A dilute Fe solute in Zr5Te4 (space group I4/m) was studied in r2SCAN meta-GGA (remark: it replaces Zr; with a chemical potential of -0.33 eV for the replaced atom), where its heat of solution with respect to the pure elemental solute equals 1.03 eV.

Within r2SCAN meta-GGA, Mn at infinite dilution in ω-zirconium (remark: it replaces Zr) is found to have a heat of solution with respect to the pure elemental solute of 0.43 eV, an E_sol at the solubility limit of 0.69 eV, a ΔV of -5.9 Å³ per solute atom and an impurity moment μ_imp of 4.0 μB.

Within r2SCAN meta-GGA, Nb at infinite dilution in ThSi2-type yttrium disilicide (remark: it replaces Si; with a chemical potential of 0.0 eV for the replaced atom) is found to have a heat of solution with respect to the pure elemental solute of 1.05 eV.

Y at infinite dilution in cubic Ca3Ag8 (space group Im-3m) was studied in r2SCAN meta-GGA (remark: it replaces Ca; with a chemical potential of -0.65 eV for the replaced atom), where its heat of solution with respect to the pure elemental solute equals -0.39 eV.

Within r2SCAN meta-GGA, a dilute Sr solute in Zr2Fe3Si (space group P63/mmc) (remark: it replaces Zr; with a chemical potential of -0.58 eV for the replaced atom) is found to have a heat of solution with respect to the pure elemental solute of 3.09 eV.

As at infinite dilution in C54 titanium disilicide was studied in r2SCAN meta-GGA (remark: it replaces Si; with a chemical potential of 0.0 eV for the replaced atom), where its heat of solution with respect to the pure elemental solute equals -0.08 eV.

Zr at infinite dilution in tetragonal cobalt distannide (space group I4/mcm) was studied in r2SCAN meta-GGA (remark: it replaces Sn; with a chemical potential of 0.0 eV for the replaced atom), where its heat of solution with respect to the pure elemental solute equals -1.20 eV.

Mn at infinite dilution in tetragonal dichromium boride (space group I4/mcm) was studied in r2SCAN meta-GGA (remark: it replaces Cr; with a chemical potential of 0.0 eV for the replaced atom), where its heat of solution with respect to the pure elemental solute equals -0.03 eV.

A dilute Nb solute in Cu3Al (space group Pmmn) was studied in r2SCAN meta-GGA (remark: it replaces Al; with a chemical potential of -0.69 eV for the replaced atom), where its heat of solution with respect to the pure elemental solute equals 0.86 eV.

Within r2SCAN meta-GGA, Se at infinite dilution in tetragonal PrRhIn5 (space group P4/mmm) (remark: it replaces In; with a chemical potential of -0.39 eV for the replaced atom) is found to have a heat of solution with respect to the pure elemental solute of -0.49 eV.

Within r2SCAN meta-GGA, Ga at infinite dilution in monoclinic Sc5S6 (space group C2/m) (remark: it replaces S; with a chemical potential of -3.11 eV for the replaced atom) is found to have a heat of solution with respect to the pure elemental solute of 0.86 eV.

Si at infinite dilution in cubic BaIrP (space group P2_13) was studied in r2SCAN meta-GGA (remark: it replaces P; with a chemical potential of -2.54 eV for the replaced atom), where its heat of solution with respect to the pure elemental solute equals -1.53 eV.

Sb at infinite dilution in cubic niobium metal (space group Im-3m) was studied in r2SCAN meta-GGA (remark: it replaces Nb), where its heat of solution with respect to the pure elemental solute equals -1.07 eV, its E_sol at the solubility limit equals 0.38 eV, its ΔV equals 2.4 Å³ per solute atom and its strongest solute–vacancy binding energy among neighboring sites equals 0.57 eV.

Ag at infinite dilution in cubic mercuric telluride (space group F-43m) was studied in r²SCAN+rVV10 (remark: it replaces Hg; with a chemical potential of -0.32 eV for the replaced atom), where its heat of solution with respect to the pure elemental solute equals 0.14 eV.

Cu at infinite dilution in cubic manganese metal (space group P4_132) was studied in r2SCAN meta-GGA (remark: it replaces Mn), where its heat of solution with respect to the pure elemental solute equals 0.17 eV and its ΔV equals -2.1 Å³ per solute atom.

Within r2SCAN meta-GGA, a dilute Si solute in AuCu3-type YTl3 (space group Pm-3m) (remark: it replaces Tl; with a chemical potential of -0.07 eV for the replaced atom) is found to have a heat of solution with respect to the pure elemental solute of 0.49 eV.

Within r2SCAN meta-GGA, Hf at infinite dilution in tetragonal Ru4Al3B2 (space group P4/mmm) (remark: it replaces Al; with a chemical potential of -1.45 eV for the replaced atom) is found to have a heat of solution with respect to the pure elemental solute of -1.70 eV.

Mn at infinite dilution in hexagonal TbAgPb (space group P6_3mc) was studied in r2SCAN meta-GGA (remark: it replaces Ag; with a chemical potential of -0.21 eV for the replaced atom), where its heat of solution with respect to the pure elemental solute equals 0.35 eV.

Within r2SCAN meta-GGA, a dilute Al solute in orthorhombic PtSi (space group Pnma) (remark: it replaces Si; with a chemical potential of -0.44 eV for the replaced atom) is found to have a heat of solution with respect to the pure elemental solute of -1.55 eV.

Within r2SCAN meta-GGA, Rh at infinite dilution in orthorhombic ruthenium diboride (space group Pmmn) (remark: it replaces Ru; with a chemical potential of -0.94 eV for the replaced atom) is found to have a heat of solution with respect to the pure elemental solute of -0.21 eV.

A dilute Y substitutional on Fe in CuAl2-type diiron boride was studied in r2SCAN meta-GGA (remark: with a chemical potential of -0.19 eV for the replaced atom), where its heat of solution with respect to the pure elemental solute equals 3.32 eV.

Within r2SCAN meta-GGA, Al at infinite dilution in L12 MnNi3 (space group Pm-3m) (remark: it replaces Mn; with a chemical potential of -0.81 eV for the replaced atom) is found to have a heat of solution with respect to the pure elemental solute of -1.63 eV.

Y at infinite dilution in cubic In8SbAs7 (space group F-43m) was studied in r²SCAN+rVV10 (remark: it replaces In; with a chemical potential of -0.4 eV for the replaced atom), where its heat of solution with respect to the pure elemental solute equals -1.78 eV.

Within r2SCAN meta-GGA, a dilute As solute in W2C (space group P-31m) (remark: it replaces W; with a chemical potential of 0.0 eV for the replaced atom) is found to have a heat of solution with respect to the pure elemental solute of 3.42 eV.